Computed values

formula & symmetry & case & method & remark & result \\
\hline
Zn$_{4}$Hg$_{3}$Se$_{7}$ & I$\bar{4}$m2 & - & r²SCAN & - & lowest q = 0 optical phonon frequency ν$_{opt}$ (minus sign if imaginary) 19.98 1/cm; average lattice thermal conductivity at 300 K 1.690 W/m-K; κ$_{L}$ (⊥ c, 300 K) 2.065 W/m-K; direction-averaged lattice contribution to the thermal conductivity at 300 K with every element isotopically pure 1.708 W/m-K \\
Al$_{2}$Cs$_{2}$As$_{2}$S & C2/m & at 6 GPa & r²SCAN & - & lowest q = 0 optical phonon frequency ν$_{opt}$ (minus sign if imaginary) 64.76 1/cm \\
AlHfSe & P4/nmm & - & HSE & - & lowest q = 0 optical phonon frequency ν$_{opt}$ (minus sign if imaginary) 85.84 1/cm \\
Zn$_{3}$BeTe$_{4}$ & P$\bar{4}$3m & -1.5% biaxial strain in the (001) plane & GGA-PBEsol & doubtful: two programs disagree under PBEsol & lowest q = 0 optical phonon frequency ν$_{opt}$ (minus sign if imaginary) 45.24 1/cm \\